Calculated properties

- Si3N4, recoiling N atom, β-Si3N4 structure, off the threefold axes, bonded to 3 Si, 182-atom cell at 0 K, kicked about 3° off [11-20], 60° from pointing at a bonded neighbour, on a line that passes 1.4 Å from the N atom 2.5 Å ahead: r2SCAN molecular dynamics (remark: not checked against measurements; from the kinematics of one head-on collision with a free atom) minimum Xe ion energy to give the threshold recoil (for any lasting damage) 68.0 eV, minimum electron energy to give the threshold recoil (for any lasting damage) 134 keV